Computed values

When beta-germanium monotelluride is calculated with r2SCAN meta-GGA, the lattice parameter a is 5.975 Å, the theoretical density is 6.234 g/cm^3, the average nearest-neighbor distance is 2.988 Å and the mean nearest-neighbour (NN) distance of germanium for a coordination number of 6 is 2.988 Å. In the lab, it shows a = 6 Å (cubic rock-salt) and a density of 6.14 g/cm³ (halite).

When Hg2TiSe2S2 in Fmm2 is calculated with HISS (remark: doubtful), the average electron effective mass is 0.43 m0.

When KScSeTe in R3m is calculated with r2SCAN meta-GGA, the lattice parameter a is 4.142 Å, the c lattice constant is 23.60 Å, the theoretical density is 4.130 g/cm^3, the average nearest-neighbor distance is 2.942 Å and the mean nearest-neighbour (NN) distance of selenium for a coordination number of 3 is 2.774 Å.

We ran HSE06 hybrid DFT on Ti3RuCN3 in P4mm and found that its theoretical bandgap is 0.00 eV.